DFT results

* hexagonal GaO$_{3}$Y (space group P6$_{3}$cm): Boltzmann equation in the hybrid HSE06 share of the lattice thermal conductivity that is tunnelling between modes at 300 K by the Boltzmann equation in HSE06 7.84 %, ratio of the best direction's lattice thermal conductivity to the worst's at 300 K by the Boltzmann equation in HSE06 1.53, lattice thermal conductivity in its worst direction at 300 K by the Boltzmann equation in HSE06 8.79 W/(m K), mean width of the phonons, as a share of their frequency, at 300 K by the Boltzmann equation in HSE06 2.99 %, mean lattice thermal conductivity in HSE06 at 300 K 10.35 W/(m K)
* cubic O$_{3}$SnSr (space group Pm-3m): G0W0 from r2SCAN (with r2SCAN's spin-orbit coupling added) calculated least direct gap by G0W0 with spin-orbit coupling 4.61 eV, calculated excess of the least direct gap over the band gap by G0W0 with spin-orbit coupling 0.80 eV
* I$_{2}$PtTe (space group P2$_{1}$/m): r2SCAN+rVV10 bulk modulus 30 GPa
* LiO$_{2}$Ta (space group P6$_{3}$/mmc): Meep, on r2SCAN with the gap of HSE06 wire-grid extinction ratio at 365 nm 9.4 dB, wire-grid transmittance at 365 nm 82 %
* AgCdGaTe3 (space group Cc): r2SCAN+rVV10 density 5.89 g/cm³, energy above competing phases 15 meV/atom, cohesive energy 2.86 eV/atom
* Pb3(AsO4)2 (space group C2/c): r2SCAN's bands fitted to HSE06's (with spin-orbit coupling) band gap of the bands used, in HSE06 with spin-orbit coupling 4.07 eV
* anti-CdI2-type Ti2O (space group P-3m1): anisotropic Eliashberg theory in PBEsol superconducting temperature by anisotropic Eliashberg theory 0.0 K
* O$_{6}$Pa$_{2}$Pr (space group P-3m1), (01-11) facet: r²SCAN work function 2.94 eV
* B$_{6}$Co$_{2}$Lu$_{5}$ (space group R-3m): r²SCAN width of the hyperbolic range of photon energy 0.00 eV, chroma C* 5, lightness L* 75, redness a* -3, yellowness b* -3, least plasma energy over polarisations 1.57 eV
* BiRhSe (space group P2$_{1}$3): r²SCAN bulk modulus 112 GPa
* C$_{3}$Hf$_{4}$Pd (space group P6$_{3}$/mmc): r²SCAN volume 14.1 Å³ per atom
* Bi$_{6}$FeNb$_{3}$O$_{18}$ (space group P1): HSE06 calculated least direct gap 3.74 eV
* Ti5Al2Sn (space group I4/mmm): G0W0 from r2SCAN lifetime of electrons at 2 eV by G0W0 3.7 fs, inelastic mean free path of electrons at 2 eV by G0W0 0.69 nm, inelastic mean free path of electrons at 5 eV by G0W0 0.4 nm, lifetime of holes at 2 eV by G0W0 3.6 fs, inelastic mean free path of holes at 2 eV by G0W0 1.0 nm
* ZnBeSi2N4 (space group Pc): QSGW least direct gap by QSGW 7.43 eV
* BeCuGaSe$_{3}$ (space group Cm): DD-RSH-CAM with spin-orbit coupling calculated band gap 2.32 eV
* Fe$_{5}$Ge$_{2}$ (space group C2/m): phonons alone in PBEsol, with the spins held in order, at 300 K phonon-limited mean free path of electrons at 300 K 5.3 nm, phonon-limited resistivity at 300 K 28.57 μΩ cm